Calculated properties

SnCdAg2TeS2Se (Cm) | M06-2X | median of the optical transition energies: 8.143 eV
SnSTe (P21/c) | LAK | median of the optical transition energies: 4.748 eV
AgLiCdSiSe2S2 (P1) | MGGAC | median of the optical transition energies: 6.943 eV
SnSi3 (P1) | BEEF-vdW | median of the optical transition energies: 2.542 eV
SnBa2TeS6 (Pmn21) | PBEsol | median of the optical transition energies: 3.862 eV | ΔE_mix vs. Pnma BaTeS3 and Pnma BaSnS3: 23.28 meV per atom | mh* (harmonic average over directions): 0.859 m0
SnBaS3 (C2/m) | HSE06 | median of the optical transition energies: 7.127 eV
Sn2Ca6NF (Fm-3m) | HSEsol+SOC | median of the optical transition energies: 2.598 eV
Zn2SnSe2S2 (P2) | HSE06 | median of the optical transition energies: 6.586 eV | ΔE_mix vs. P-42m Zn2SnSe4 and P-42m Zn2SnS4: 5.459 meV per atom
Y4N2STeSe (Cm) | HSE06 | median of the optical transition energies: 6.041 eV
MgAl2GeN4 (Amm2) | HSE06 | median of the optical transition energies: 9.523 eV
SrIn2O4 (strontium indium oxide) (P21/m) | GW (G0W0@HSE06) | median of the optical transition energies: 10.51 eV
Sr2InGa3S8 (P222) | HSE06 | median of the optical transition energies: 7.403 eV | ΔE_mix vs. I422 SrIn2S4 and I422 SrGa2S4: 8.049 meV per atom